Computed values

When GaAl3P2Sb2 [R3m] is calculated with GAM, the lowest q = 0 optical phonon frequency ν_opt (minus sign if imaginary) is 49.53 cm^-1.
We ran DFT (PBEsol) on orthorhombic RuMo3CN [Imm2] and found that its lowest q = 0 optical phonon frequency ν_opt (minus sign if imaginary) is 96.35 cm^-1.
We ran SevenNet-l3i5 (machine-learned potential) on Ba2CrTeO6 [Fm-3m] and found that its lowest q = 0 optical phonon frequency ν_opt (minus sign if imaginary) is 109.9 cm^-1.
When tetragonal PdZr2 intermetallic [I4/mcm] is calculated with BEEF-vdW, the lowest q = 0 optical phonon frequency ν_opt (minus sign if imaginary) is 94.17 cm^-1.